First-principles data

At the r2SCAN level, the complex formed by a Ga-on-Hf substitution and an O vacancy defect in ordered Hf₀.₅Zr₀.₅O₂ [Pc] (polar orthorhombic phase, Hf and Zr in alternate (001) planes, charge +1, on the O site with 2 Hf at 2.04 to 2.14 Å and 1 Zr at 2.17 Å, atom: O with 1 Ga at 1.96 Å, 2 Zr at 2.20 to 2.33 Å and 1 Hf at 2.44 Å, 2.0 Å from the defect) shows a ground-state q_Bader(O) of -1.35 e and a Bader charge difference Δq of O (defective minus pristine crystal) of 0.00 e.

According to harmonic transition-state theory on rev-vdW-DF2, the decomposition of adsorbed Mo(NH)F to adsorbed MoF and NH over the Mo/N-terminated (001) surface of β-Mo₂N (remark: this method missed its lab check on barriers; the barrier may be far too high, as the path may not begin at the reactant's lowest pose) has a log₁₀ of the forward rate constant kf (s⁻¹) at 200 °C of 0.9, a log₁₀ of the forward rate constant kf (s⁻¹) at 300 °C of 3.2, a log₁₀ of the forward rate constant kf (s⁻¹) at 400 °C of 4.7 and a 300 °C reverse rate constant per site at unit coverages, log10(k/s⁻¹) of 6.2.

According to r2SCAN, vacancy-assisted Ru migration in IrO₂ [P4₂/mnm] (substituting for Ir, as a complex with a vacant Ir site) (remark: this method missed its lab check; a lower path may be missing) has an activation energy of diffusion at a fixed vacancy concentration of 4.72 eV.

According to PBEsol on rescaled r2SCAN geometries, a free-standing 0.46 nm diameter [111] nanowire of Al3Sc [Pm-3m] (7 atoms per repeat, as Al5Sc2) (remark: partly reconstructed from the ideal cut; its moments gain little, and may vanish with more k-points) has a maximum magnetic moment per atomic site of 0.00 Bohr magnetons.

According to LAK on r2SCAN geometries, an O atom (neighbours Ga at 1.79 Å (which has 4 O), Zn at 1.87 Å (5 O), In at 2.12 Å (4 O); 3.97 Å from the defect) at an O vacancy holding one H (charge -1; as H on metal; the missing O was bonded to 1 In and 3 Ga; nearest metals Ga at 1.8 Å, Ga at 2.2 Å, In at 2.2 Å, Ga at 2.4 Å and Ga at 3.0 Å) in amorphous In-Ga-Zn-O (In:Ga:Zn = 1:3:2) (remark: such values missed their lab check; a learned potential made the glass; metals trap two of the electrons, and in HSE06 such forms are almost never as stable as charge +1; includes a lasting rearrangement of the glass) has a ¹⁷O quadrupolar coupling constant C_Q of 3.89 MHz and an electric-field-gradient (EFG) asymmetry η of 0.31.

According to HSE06 + Boltzmann transport with a constant relaxation time, Hf₂Ge [I4/mcm] (crystal structure from r2SCAN) (remark: the same calculation in r2SCAN missed its lab check on Hall coefficients for a constant mean free path; so anisotropic that a polycrystal's value can lie far from the mean) has an ordinary low-field Hall coefficient RH for B ∥ a at 295 K (negative for electrons) of 2.81 ×10⁻¹⁰ m³/C, an ordinary Hall resistivity per unit field ρH/B at 295 K for weak B along c (negative for electron-like conduction) of 23.0 ×10⁻¹⁰ m³/C and an orientationally averaged weak-field ordinary Hall coefficient at 295 K of 9.56 ×10⁻¹⁰ m³/C.

At the ωB97M-V//PBE0-D3(BJ) level, the gas-phase reaction P(SH)3 → P(SH)2 + SH (remark: not checked against measurements) shows a BDE_298 of 258.5 kJ mol⁻¹, a reaction Gibbs free energy at 298 K and 1 bar of 211 kJ mol⁻¹, a reaction Gibbs free energy at 500 K and 1 bar of 178 kJ mol⁻¹ and a reaction Gibbs free energy at 700 K and 1 bar of 146 kJ mol⁻¹.

At the PBEsol level, the band of the Si-O stretch of OH bonded to Si (mixed with the motion of the slab's own bonds; the higher in wavenumber of 2 such; 2 modes per cell) at the reacting site after the step O-H* + SiMe3(NMe2) → O-SiMe2(NMe2)* + CH4 on a-SiO₂ surface at a coverage of 4.1 OH/nm² (A_cell = 1.5 nm²) (remark: not checked against measurements; one small patch, and a learned potential made the glass; the product may have lower forms) shows an IIR per cell (E ⊥ surface) of 86 km/mol.

At the transition-state theory on r2SCAN+rVV10 level, (cyclopentadienyl)tris(dimethylamido)zirconium adsorbed on pristine W(110) (slab cell with a surface area of 1.13 nm²) (remark: crowded by its periodic images; the adsorbed molecule has a nearly broken bond) shows an activation energy of non-dissociative desorption at 250 °C (Arrhenius) of 4.39 eV, a log10 of the frequency factor for molecular desorption in s⁻¹ at 250 °C of 21.9, a log10 k_des (k_des in s⁻¹) for desorption of the intact molecule at 150 °C of -30.4, a log10 k_des (k_des in s⁻¹) for desorption of the intact molecule at 250 °C of -20.4, a log10 k_des (k_des in s⁻¹) for desorption of the intact molecule at 350 °C of -13.6 and a log10 k_des (k_des in s⁻¹) for desorption of the intact molecule at 450 °C of -8.8.

According to PBEsol ΔSCF on r2SCAN geometries, a Ta atom (bonded to 6 N at 2.15 to 2.23 Å and 1 Ta at 2.73 Å; 2.3 Å into the electrode from the electrode's outer plane) in a stack of amorphous SiO₂ capacitor with TaN(001) electrodes and 4.0 excess O atoms per nm² (remark: atoms' shifts narrowly missed their lab check; one small model of the interface) has a ΔEB(Ta 4f) relative to TaF₅ vapor (solid referred to the Fermi level, vapor to the vacuum level) of -11.56 eV, a XPS binding-energy shift of Ta 4f referenced to the average line in the electrode's interior of -0.21 eV, an initial-state component of the tantalum 4f chemical shift from the mean peak position inside the electrode of -0.24 eV and a total minus initial-state Ta 4f core-level shift, both referenced to the mean line inside the electrode of 0.03 eV.

According to PBE0-D3(BJ)//ωB97X-D3(BJ), the gas-phase protolysis GeH4 + HCOOH → GeH3OCHO + H2 (remark: the same calculation in ωB97M-V missed its lab check on activation energies) has a singlet TS enthalpy relative to isolated reactants (T = 298 K) of 141.0 kJ mol⁻¹.

According to LAK on r2SCAN geometries, an O atom (bonded to 3 Ga; 2.50 Å from the defect) (the lower in coupling of 2 such) at interstitial H (charge -1; as H on metal; nearest metals Ga at 1.5 Å, Ga at 1.9 Å, Ga at 2.9 Å, Ga at 3.2 Å and Ga at 3.3 Å) in Ga₂O₃ in the amorphous phase (remark: such values missed their lab check; a learned potential made the glass; usually not the lowest form at this charge) has a ¹⁷O quadrupolar coupling constant C_Q of 5.56 MHz.

According to PBE0-D3(BJ)/SMD//B3LYP-D4, B–F bond rupture in [BF₃-F]⁻ on reaction with OH⁻ under aqueous conditions (3 extra explicit H2O, [etchant] = 1 M, direct route, no adduct) (remark: this method missed its lab check; continuum solvation is poor at so high a charge) has a Gibbs energy of activation at 25 °C taken as the largest increase from the reactants or any preceding minimum of 199.0 kJ mol⁻¹ and a log10 of the per-bond transition state theory rate in s⁻¹ at 25 °C in 1 M etchant of -22.1.

According to ωB97M-V//r2SCAN+rVV10, benzotriazole adsorbed on bare monoclinic WO3(001) (undissociated, 0.92 molecules/nm²) has an adsorption energy, negative when adsorption is favourable of -1.47 eV.

At the r2SCAN level, the complex formed by a C-on-Si antisite and a P-on-Si substitution in 4H-SiC (4H polytype, charge +1, C1 symmetry, local vibrational mode: the 3rd highest of 7, mostly of atoms other than the defect's C and P, in a phonon gap) (remark: its lab check passed, but had no case like this) shows a wave number within the harmonic approximation of 709 cm-1.

According to r2SCAN + Landauer transport, the CsCl-type RuAl(110)/7.9 N atoms per nm²/CsCl-type RuAl(110) junction (listed in order from bottom to top, close-packed rows aligned in plane) (remark: this method missed its lab check on sharp joins of pure metals; an idealized interface; it has moments that may be an artifact; a lower structure may exist) has a resistance–area product (RA) of 1.66 fΩ m², a mean electron reflection probability of 69.2 % and a Landauer G/A of 0.4180 ×10¹⁵ S/m².

At the rev-vdW-DF2 level, the reaction CCCHCHCC* → CHCHCC* + C2* on Mo(111) shows a dTS(C–C) of the breaking bond of 1.68 Å, an imaginary frequency of the transition state (magnitude, rigid slab) of 250 cm-1, a net Bader charge on the adsorbate in the activated complex of -3.28 e and a ZPE correction to Ea,fwd of -0.07 eV.

At the CCSD(T)//ωB97X-D3(BJ) level, dissociative electron ionisation of an isolated YO(OH) molecule into YO⁺, neutral OH and 2 outgoing electrons (remark: not checked against measurements) shows a minimum energy thermochemically required for the reaction at 0 K of 10.67 eV.

According to B3LYP-D4/C-PCM, the first intermediate in the aqueous cleavage of the Ge-Ge bond of GeH(OH)2-GeH3 (a cluster model of germanium) by HF (3 further explicit waters, etchant at 1 mol/L, associative path; at this point: adduct) has a d(Ge–Ge) for the bond to the leaving group of 2.434 Å, a length of the new Ge-F bond of 1.994 Å and an angle θ between the newly formed bond and the bond to the leaving group (LG) of 89 deg.

At the rev-vdW-DF2 level, NH adsorbed on a (211) iridium surface already carrying 9.1 NH per square nanometer (lateral cell area: 1.09 nm²) (remark: this method missed its lab check on clean surfaces) shows an E_f (vs. NH₃(g), H₂(g)) of 0.79 eV and an adsorption energy difference from the bare surface (positive if weaker) of 1.22 eV.

At the r2SCAN+rVV10 level, the reaction Si-H + NH3 → Si-NH2 + H2 of one molecule with one Si-H bond in a-SiN:H with 20 at.% H (Si₄₄N₆₂H₂₆ model) (at one 1.49 Å Si–H bond selected for a low product energy, attacked Si coordinated by 1 H and 3 N, leaving H by 1 Si) (remark: this method missed its lab check on reaction energies; the glass is a bond-switching model; other bonds change too) shows a ΔrG at 25 °C and gas partial pressures of 1 bar each, with the by-product released as a gas of -0.89 eV, a ΔrG at 400 °C and gas partial pressures of 1 bar each, with the by-product released as a gas of -0.73 eV and a ΔrG at 900 °C and gas partial pressures of 1 bar each, with the by-product released as a gas of -0.57 eV.

At the r2SCAN+rVV10 level, the reaction Si3H8(g) + H* → Si2H5* + SiH4(g) (exchange with a surface group; the molecule's Si atom gives one of its own H atoms to the leaving group, and takes the surface's) at a surface Si atom at a step's edge on hydrogen-passivated silicon (001) 2×1 surface having SB steps without rebonded edge atoms (lateral cell area of 4.73 nm²) (remark: not checked against measurements) shows an energy barrier measured from the adsorbed state of 1.67 eV, an apparent barrier referenced to separated reactants of 1.31 eV, an Eb,rev referenced to the adsorbed products of 1.67 eV and an overall energy barrier including desorption (largest rise from any state to a later one) of 1.67 eV.

According to r2SCAN+rVV10, Ta adatom on a free-standing GaSe monolayer containing a single top-layer Se vacancy (TS for passing through the sheet) has an out-of-plane position relative to the sheet centre plane of 2.25 Å, a Bader partial charge of tantalum of 1.19 e, a m_Hirshfeld(Ta) of 0.32 Bohr magnetons, a net magnetic moment (spin) of 1 Bohr magnetons, a r_min(Ta–Se) of 2.38 Å and a r_min(Ta–Ga) of 2.55 Å.

According to optB88-vdW//rev-vdW-DF2, the reaction Rh(cod)(Cp)* → Rh(cyclo[CH2CH2CHCHCH2CHCHCH])(Cp)* + H* on Rh(111) precovered with 1.3 (Cp) per nm² (1.57 nm² cell, cod: 1,5-cyclooctadiene) (remark: the same calculation in rev-vdW-DF2 missed its lab check on clean surfaces' barriers; any barrier to entering the layer is left out) has a transition-state level on the energy profile, with the gas-phase reactant as zero of -0.57 eV.

According to HSE06 on r2SCAN geometries, an O atom (bonded to 2 In, 1 Ga and 1 Zn; 2.47 Å from the defect) at an O vacancy holding one H (charge -1; as H on metal; the missing O was bonded to 2 In and 1 Ga; nearest metals Ga at 2.1 Å, Ga at 2.3 Å, In at 2.6 Å, In at 2.8 Å and In at 3.5 Å) in amorphous InGaZnO4 (remark: such values missed their lab check; a learned potential made the glass; it may ionize in a larger cell; metals trap two of the electrons, and in HSE06 such forms are almost never as stable as charge +1) has a ¹⁷O quadrupolar coupling constant C_Q of 2.94 MHz.

At the DD-PBE0 on HSE06 geometries level, Fe at an interstitial site in alpha-Al₂O₃ [R3̄c] (charge +1, spin 3/2, about Ci symmetry, nucleus: Al with 6 O at 1.84 to 2.03 Å and 1 Fe at 2.19 Å, 2.19 Å from the atom with the most spin, mean of 2 alike) (remark: the isotropic part lacks core polarization) shows an isotropic ²⁷Al HFCC of -22.7 MHz and a b(²⁷Al) = (A∥ − A_iso)/2 of 0.82 MHz.

At the r2SCAN + SOC + Boltzmann transport with a constant mean free path level, rutile TaO2 [P42/mnm] (r2SCAN structure) (remark: not checked against measurements; the lattice has imaginary phonons at 295 K in one or more functionals) shows a transverse ordinary magnetoresistance Δρ/ρ0 (three-axis mean, B × mean free path = 100 T·nm) of 0.32 %, a transverse ordinary magnetoresistance Δρ/ρ0 (three-axis mean, B × mean free path = 1000 T·nm) of 17 %, an orbital Δρ/ρ (B ∥ I, three-axis average, Bℓ = 100 T nm) of 0.16 % and an orbital Δρ/ρ (B ∥ I, three-axis average, Bℓ = 1000 T nm) of 7.8 %.

According to rev-vdW-DF2, CH₂C(C)CH adsorbate on the silicon-terminated (112) face of tetragonal-phase MoSi₂ (remark: this method missed its lab check; the surface itself rearranges) has an E_f (vs. CH₄(g), H₂(g)) of 4.13 eV.

According to r2SCAN+rVV10, Hf₀.₅Zr₀.₅O₂:(Al,Ta) in the polar Pca2₁ phase, on 3.12% and 3.12% of cation sites respectively (stress-free, one Hf₁₅Zr₁₅AlTaO₆₄ SQS, monodomain, 1 = long axis, 3 = polarization direction with fluorite as the nonpolar reference) (remark: not checked against measurements) has an elastic constant C44 of 89 GPa, an elastic constant C55 of 89 GPa and an elastic constant C66 of 127 GPa.

According to PBEsol, the 16-formula-unit anatase TiO₂ cell containing 1 Be_Ti and 1 oxygen vacancy (V_O) (lowest-energy configuration found, zero stress, space group P1, axes of the ideal anatase cell with a ≤ b) (remark: the same calculation in PBEsol on the r2SCAN+rVV10 structure missed its lab check) has a high-frequency dielectric constant along a of 6.35, a high-frequency dielectric constant along b of 6.21 and an ε∞ along c of 5.81.

At the HSE06 level, a Zn-on-Be substitution in bromellite (BeO) (charge state -2) shows a distance between Zn and its 4th closest O neighbour of 2.42 Å and a bond-stretching force constant k between Zn and its 4th closest O atom of 2.1 eV/Å².

At the a collision-limit estimate on r2SCAN-D4//PBE0-D3(BJ) level, the gas-phase reaction Ru(EtCp)2 → Ru(EtCp) + EtCp (remark: not checked against measurements) shows a log10 of an upper bound on the high-pressure rate constant in s⁻¹ at 200 °C of -40.2, a log10 of an upper bound on the high-pressure rate constant in s⁻¹ at 300 °C of -29.3 and a log10 of an upper bound on the high-pressure rate constant in s⁻¹ at 400 °C of -21.6.